DFT results

With DFT (LDA), we obtain for SiGe3S8 [I-42m] a highest zone-centre vibration of the computed cell of 585.9 cm⁻¹ and an energy of mixing from GeS2 and SiS2 in the P42/nmc structure of -0.142 meV/atom.
With r2SCAN+D3(BJ)-ATM, we obtain for monoclinic ordered Al₀.₅Ga₀.₅O [Cc, monoclinic] a highest zone-centre vibration of the computed cell of 768.8 cm⁻¹ and an energy of mixing from GaO and AlO in the Imm2 structure of -54.95 meV/atom.
Calculations on Ti3GeO8 [P-4m2] with DFT (r2SCAN) yield a highest zone-centre vibration of the computed cell of 1038 cm⁻¹.
With DFT (r2SCAN), we obtain for orthorhombic InTe [Pnnm, orthorhombic] (remark: doubtful: it relaxed to a cell whose proportions differ from the given one's by over 8%) a highest zone-centre vibration of the computed cell of 195.2 cm⁻¹.
Calculations on monoclinic YSi [P2₁/m, monoclinic] with PET-OMat-S (machine-learned potential) yield a highest zone-centre vibration of the computed cell of 334.0 cm⁻¹.
With hybrid DFT (HSE06), we obtain for orthorhombic RhLi₃O₄ [Cmmm, orthorhombic] ((010) biaxial strain, ε = -1%) a highest zone-centre vibration of the computed cell of 716.1 cm⁻¹, a largest spin moment on one atom of 0.984 μB, an energy relative to the unstrained cell of 0.956 meV/atom and a mean in-plane stress, positive in tension of -1.779 GPa.
With DFT (r2SCAN), we obtain for orthorhombic PtPd₃Fe₄ [C222, orthorhombic] (remark: doubtful: the result may have an error that comes from the set-up or the analysis) a highest zone-centre vibration of the computed cell of 225.7 cm⁻¹.
With DFT (r2SCAN), we obtain for tetragonal MgSe [I-4m2, tetragonal] a highest zone-centre vibration of the computed cell of 307.1 cm⁻¹.
With MACE-MPA-0 (machine-learned potential), we obtain for orthorhombic MnWNbTa [Imm2, orthorhombic] a highest zone-centre vibration of the computed cell of 218.8 cm⁻¹.
With PET-OMat-S (machine-learned potential), we obtain for orthorhombic Ga₂Ti [Cmmm, orthorhombic] (remark: doubtful: the cells may differ in a second way, such as a distortion that only some of them made, so their differences needn't come from the stated change) a highest zone-centre vibration of the computed cell of 233.6 cm⁻¹.
Calculations on BaSr3Bi2O [Immm] with hybrid DFT (HSE06) yield a highest zone-centre vibration of the computed cell of 275.3 cm⁻¹.
Calculations on Rh2O3(II)-type Al₂O₃ with DFT (r2SCAN) yield a highest zone-centre vibration of the computed cell of 814.2 cm⁻¹.
With MACE-MPA-0 (machine-learned potential), we obtain for monoclinic RuNb₂ [C2/m, monoclinic] a highest zone-centre vibration of the computed cell of 248.0 cm⁻¹.
With PET-OMat-S (machine-learned potential), we obtain for BaMg2SeS2 [Immm] a highest zone-centre vibration of the computed cell of 305.9 cm⁻¹ and an energy of mixing from BaMg2S3 and BaMg2Se3 in the Immm structure of -8.423 meV/atom.
With DFT-PBEsol, we obtain for Li4Ge4As3P [R3m] a highest zone-centre vibration of the computed cell of 321.3 cm⁻¹.
With SevenNet-l3i5 (machine-learned potential), we obtain for orthorhombic In₄NSbAs₂ [Pmm2, orthorhombic] a highest zone-centre vibration of the computed cell of 354.8 cm⁻¹ and an energy of mixing from In4NSb3 and In4NAs3 in the Pmm2 structure of -2.037 meV/atom.
Calculations on TaSn [I4/mmm] with PET-OMat-S (machine-learned potential) yield a highest zone-centre vibration of the computed cell of 171.7 cm⁻¹.
With DFT-PBEsol, we obtain for rhombohedral Ni₂CeLaO₆ [R32, rhombohedral] a highest zone-centre vibration of the computed cell of 575.1 cm⁻¹.
Calculations on orthorhombic RbKAsOF₅ [Imm2, orthorhombic] with DFT (r2SCAN) yield a highest zone-centre vibration of the computed cell of 873.4 cm⁻¹ and an energy of mixing from Rb2AsOF5 and K2AsOF5 in the I4mm structure of 4.179 meV/atom.
Calculations on tetragonal PbHgS₂ [P-4m2, tetragonal] with DFT (LDA) yield a highest zone-centre vibration of the computed cell of 288.1 cm⁻¹.
Calculations on orthorhombic Ni₂LiAs₂ [Fmmm, orthorhombic] with PET-OMat-S (machine-learned potential) yield a highest zone-centre vibration of the computed cell of 260.9 cm⁻¹.
With DFT (r2SCAN), we obtain for monoclinic NbLuO₄ [P2/c, monoclinic] a highest zone-centre vibration of the computed cell of 806.7 cm⁻¹.
With SevenNet-l3i5 (machine-learned potential), we obtain for orthorhombic ordered CsSnBr₂.₅I₀.₅ [Amm2, orthorhombic] a highest zone-centre vibration of the computed cell of 155.0 cm⁻¹.
With hybrid DFT (HSE06), we obtain for Hf2Au2InGa [P-4m2] a highest zone-centre vibration of the computed cell of 192.2 cm⁻¹ and an energy of mixing from HfAuIn and HfAuGa in the F-43m structure of 11.89 meV/atom.
With PET-OMat-S (machine-learned potential), we obtain for orthorhombic Co₂SrGe₂ [Fmmm, orthorhombic] a highest zone-centre vibration of the computed cell of 281.3 cm⁻¹.
With MACE-MPA-0 (machine-learned potential), we obtain for tetragonal ordered LaOBr₀.₅I₀.₅ [P4mm, tetragonal] a highest zone-centre vibration of the computed cell of 491.9 cm⁻¹.
With DFT (r2SCAN), we obtain for cubic BAs [F-43m] a highest zone-centre vibration of the computed cell of 696.9 cm⁻¹.
Calculations on tetragonal ordered MnCo₂In₁.₅Ga₁.₅ [I4/mmm, tetragonal] with DFT (r2SCAN) (remark: doubtful) yield a highest zone-centre vibration of the computed cell of 240.5 cm⁻¹ and an energy of mixing from MnCo2Ga3 and MnCo2In3 in the P4/mmm structure of 68.82 meV/atom.
With hybrid DFT (HSE06), we obtain for monoclinic Ti₂ZrMg₃N₆ [C2/m, monoclinic] a highest zone-centre vibration of the computed cell of 709.7 cm⁻¹ and an energy of mixing from MgTiN2 and MgZrN2 in the R-3m structure of 24.65 meV/atom.
With optB88-vdW, we obtain for hexagonal ordered Sr₀.₅Ca₀.₅As [P-6m2, hexagonal] a highest zone-centre vibration of the computed cell of 217.3 cm⁻¹.
With DFT (r2SCAN), we obtain for orthorhombic NbMg₂N₃ [Cmcm, orthorhombic] a highest zone-centre vibration of the computed cell of 814.8 cm⁻¹.
Calculations on monoclinic Si₄Ge₂SnC [Cm, monoclinic] with GFN1-xTB (tight binding) yield a highest zone-centre vibration of the computed cell of 768.9 cm⁻¹.